When Li4IrO4 (space group I4/m) is calculated with DFT (r2SCAN) (remark: not the ground state), the mean atomic volume is 10 A^3/atom. We ran SCAN on SnGeSi4 (space group Cm) and found that its mean atomic volume is 23 A^3/atom. We ran DFT (PBEsol) on Na2Li2MoO4 (space group C2/m) and found that its mean atomic volume is 11 A^3/atom. We ran hybrid DFT (HSE06) on YNi2Mg3 (space group P6/mmm) and found that its mean atomic volume is 19 A^3/atom. When MgMn3Te4 (space group P-43m) is calculated with DFT (PBEsol) (remark: not the ground state), the mean atomic volume is 31 A^3/atom. We ran vdW-DF on In3AlNAs3 (space group P3m1) ((0001) plane strained biaxially by -1.2%) and found that its mean atomic volume is 26 A^3/atom. We ran WC on Li4HF3 (space group Pm-3m) (under uniaxial strain of -1.5% in the [111] direction) and found that its mean atomic volume is 8 A^3/atom. We ran PET-OMat-S (machine-learned potential) on Au2InBi2 (space group P21/m) and found that its mean atomic volume is 27 A^3/atom.